Calculated properties

r²SCAN ΔSCF predicts that the O atom (of those within 4 Å) whose 1s level changes most at an O vacancy (charge 0) in amorphous Ga-Zn mixed oxide with a molar Ga-to-Zn ratio of 5:1 (remark: not checked against measurements; a learned potential made the glass; some sites include a lasting rearrangement of the glass) has an average O 1s chemical shift for oxygen bonded to 3 Ga (7 sites, relative to the mean oxygen binding energy in the defect-free film) of -0.22 eV and a mean O 1s binding-energy shift of the 3 sites coordinated by 3 Ga and 1 Zn, referenced to the mean for O in the defect-free film of -0.05 eV.
binary-encounter-Bethe (BEB) theory on G0W0 levels//ωB97X-D3(BJ) predicts that gaseous Ru(allyl)I(CO)3 (name: (allyl)tricarbonyliodoruthenium) (remark: not checked against measurements) has a total cross section for ionization by electron impact at 70 eV of 28.2 Å², a total cross section for ionization by electron impact at 100 eV of 27.4 Å², a total cross section for ionization by electron impact at 200 eV of 22.0 Å², a total cross section for ionization by electron impact at 500 eV of 13.0 Å² and a total cross section for ionization by electron impact at 1000 eV of 7.95 Å².
LAK on r²SCAN geometries predicts that an O atom (bonded to 4 In; 3.18 Å from the defect) at an O vacancy with one H 2.6 Å away (charge -1; as H on metal; the missing O was bonded to 2 In and 1 Ga; the metals nearest to the vacant site are In at 1.4 Å, In at 1.9 Å, Ga at 2.2 Å, In at 3.4 Å and In at 3.4 Å) in amorphous In-Ga oxide (In:Ga = 2:1) (remark: such values missed their lab check; a learned potential made the glass; metals trap two of the electrons, and in HSE06 such forms are almost never as stable as charge +1) has a C_Q(¹⁷O) of 1.67 MHz.
transition-state theory on r²SCAN+rVV10 predicts that a single O adatom on clean TiC(100) (remark: this method missed its lab check on barriers) has an adatom hop rate per path along the easy diffusion direction at 25 °C of 4.4e-12 s⁻¹, an adatom hop rate per path along the easy diffusion direction at 100 °C of 3.4e-07 s⁻¹, an adatom hop rate per path along the easy diffusion direction at 250 °C of 0.13 s⁻¹ and an adatom hop rate per path along the easy diffusion direction at 400 °C of 160 s⁻¹.
optB88-vdW//rev-vdW-DF2 predicts that the loss of one F atom from adsorbed RuF₅ to the Ru(0001) surface, leaving RuF₄* and F*, at a CO precoverage of 7.9 per nm² (simulation cell of 1.02 nm² in the surface plane) (remark: the same calculation in rev-vdW-DF2 missed its lab check on clean surfaces' barriers) has an activation energy from the adsorbed reactant of 0.14 eV, a TS energy vs. gas-phase reactant of -3.39 eV and a TS energy shift, covered minus clean surface, gas-referenced of 0.84 eV.
PBEsol on rescaled r²SCAN geometries gives a freestanding (101) thin film (t = 1.27 nm) of Os₂Al₃ in I4/mmm (21 atomic planes, both surfaces truncated at the Al plane 0.59 Å above the next Al plane, current in the [11̄1̄] direction at 300 K) (remark: not checked against measurements; functionals differ widely on its moments) a Sharvin conductance per width G_Sh/W at a Fermi-level offset of -0.2 eV of 4.44 G₀/nm, a Sharvin conductance per width G_Sh/W at a Fermi-level offset of -0.1 eV of 5.16 G₀/nm, a Sharvin conductance per width G_Sh/W at a Fermi-level offset of +0.1 eV of 3.79 G₀/nm and a Sharvin conductance per width G_Sh/W at a Fermi-level offset of +0.2 eV of 3.24 G₀/nm.
RPBE//rev-vdW-DF2 predicts that CH₃ on Al/Sc-terminated Al₃Sc(111) with preadsorbed Cp (3.0 nm⁻²) (simulation cell of 2.03 nm² in the surface plane) (remark: the same calculation in rev-vdW-DF2 missed its lab check on clean surfaces; the surface itself rearranges; may include a further rebuilding of the surface; the clean surface's cell may differ in width) has a ΔΔE_ads vs. clean surface (positive = weaker binding) of 0.29 eV.
a collision-limit estimate on CCSD(T)//PBE0-D3(BJ) predicts that the gas-phase reaction V(iBu)Cl3 → VCl3 + iBu (remark: not checked against measurements; the program warned about an electronic state) has a log10 of an upper bound on the high-pressure rate constant in s⁻¹ at 200 °C of -1.0, a log10 of an upper bound on the high-pressure rate constant in s⁻¹ at 300 °C of 2.7 and a log10 of an upper bound on the high-pressure rate constant in s⁻¹ at 400 °C of 5.2.